First-principles data

half-Heusler MnPdSb (space group F-43m), transition: Curie
functional: PBE linear response
Curie-Weiss temperature from linear response: 937 K

Fr2BeOs(CN)6 (space group Fm-3m)
functional: r2SCAN+rVV10
mass per unit volume: 5.04 g/cm³
energy relative to competing phases: 8 meV/atom

BaCd2(PO4)2 (space group R-3)
functional: r²SCAN
net spin moment: 0.00 μ_B/atom

Ra2AcBiO6 (space group C2/m)
functional: r²SCAN
average volume per atom: 18.3 A^3/atom

H3 Pd2 V3 (space group I4/mmm)
functional: r²SCAN
average volume per atom: 9.5 A^3/atom

Cs1 Se6 Zr2 (space group Immm)
functional: GGA-PBEsol
net spin moment: 0.00 μ_B/atom

O1 Se1 Si1 Sr1 Te1 (space group P2$_{1}$2$_{1}$2$_{1}$)
functional: HSE06+D3
E$_{form}$: -1.86 eV per atom

Au1 Cl4 Pd1 Rb1 (space group P2$_{1}$/m)
functional: r2SCAN+rVV10
net spin moment: 0.00 μ_B/atom

rock-salt mercury polonide
functional: r2SCAN+rVV10
net spin moment: 0.00 μ_B/atom

Lu2 Mg3 Y1 (space group P-3m1)
functional: r²SCAN
average volume per atom: 26.4 A^3/atom

lithium calcium germanate (Li$_{2}$CaGeO$_{4}$) (space group Pmn2$_{1}$)
functional: r²SCAN
E$_{form}$: -2.44 eV per atom

BiCdO2I (space group P21/m)
functional: r2SCAN+rVV10
mass per unit volume: 7.30 g/cm³
atomisation energy per atom: 3.40 eV per atom

Mg4MnO5 (space group C2/m)
functional: r2SCAN+U
site magnetic moment (max.): 4.21 μB
J$_{s}$: 0.00 T
energy gain of the FM state over the most stable alternative spin configuration: -25 meV per magnetic atom

Au2 Y2 Zn1 (space group Immm)
functional: r²SCAN
shear modulus μ: 21 GPa
E-modulus: 58 GPa

Cs2 Re1 Se4 (space group Pnma)
functional: r2SCAN+rVV10
site magnetic moment (max.): 0.52 μB
J$_{s}$: 0.05 T
abs(P(E$_{F}$)): 100 %
energy gain of the FM state over the most stable alternative spin configuration: 8 meV per magnetic atom

triniobium octaiodide (Nb$_{3}$I$_{8}$) (space group P3m1)
functional: r2SCAN+D4
net spin moment: 0.00 μ_B/atom